DFT results

Compound	Symmetry	Case	Method	Remark	Highest zone-center phonon [cm⁻¹]
InSiS3	No. 162	+1% equibiaxial strain in (0001)	rVV10	without LO-TO splitting	550